Simulation summary

formula & symmetry & case & functional & remark & top zone-centre optical mode [cm⁻¹] \\
\hline
PdSnSe2 & R-3m & - & PET-OMAD-S (machine-learned potential) & without LO-TO splitting & 159 \\
tantalum(V) oxide & No. 65 & - & SevenNet-0 (machine-learned potential) & without LO-TO splitting & 814 \\
ordered CdS$_{0.4}$Se$_{0.6}$ & No. 160 & +0.5% biaxial strain parallel to (0001) & PET-OMat-S (machine-learned potential) & without LO-TO splitting & 271 \\
CaMnF$_{6}$ (calcium manganese fluoride) & No. 148 & +1% biaxial strain parallel to (0001) & hybrid DFT (HSE06) & without LO-TO splitting & 654 \\
KIn4 & I4/mmm & - & DFT (r2SCAN) & without LO-TO splitting & 163 \\
MgAl$_{2}$SnO$_{6}$ (magnesium aluminum tin oxide) & No. 146 & - & DFT (r2SCAN) & without LO-TO splitting & 712 \\
ordered Si$_{0.5}$Ge$_{0.125}$Sn$_{0.375}$ & No. 8 & -3% [100] uniaxial strain, lateral dimensions fixed & DFT (PBEsol) & without LO-TO splitting & 433 \\
antimony sulfide bromide & No. 12 & at 8 GPa & r²SCAN+D3(BJ) & without LO-TO splitting & 344 \\
Na$_{2}$MnSnCl$_{6}$ (sodium manganese tin chloride) & No. 146 & lattice fixed to that of Na$_{2}$MnSnBr$_{6}$ & DFT (r2SCAN) & without LO-TO splitting & 240 \\
TaNbMo2P4 & Pmm2 & - & DFT (PBEsol) & without LO-TO splitting & 438 \\
Ca3 N2 O1 Zn1 & No. 123 & - & PET-OMAD-S (machine-learned potential) & without LO-TO splitting & 688 \\
NaTaAs$_{2}$ (sodium tantalum arsenide) & No. 122 & - & PET-MAD-S 1.6 (machine-learned potential) & without LO-TO splitting & 284 \\
TaTi$_{2}$N$_{3}$ (tantalum titanium nitride) & No. 186 & - & MACE-MPA-0 (machine-learned potential) & without LO-TO splitting & 595 \\
YRhTe (yttrium rhodium telluride) & No. 216 & - & DFT (PBEsol) & without LO-TO splitting & 188 \\
Hg3 K1 Na2 P1 Sb1 & No. 160 & - & DFT (PBEsol) & without LO-TO splitting & 268 \\
Ag-Cu-Al compound AgCuAl$_{2}$ & No. 25 & - & DFT (PBEsol) & without LO-TO splitting & 299 \\